Calculations on the (0 0 1) surface plane of rock-salt scandium nitride (13.5 Å film) with r2SCAN meta-GGA (remark: doubtful: it includes the strain energy of another functional's geometry) yield a surface energy γ of 1.33 J m⁻².
With r2SCAN meta-GGA, we obtain for substitutional W on the Ti site in orthorhombic Al4MoTi [Amm2, #38] (under -1% of biaxial strain in the (010) plane (on the ordered crystal's own axes), 25% W) a N(E) within ~0.4 eV of EF of 0.564 states/eV per atom.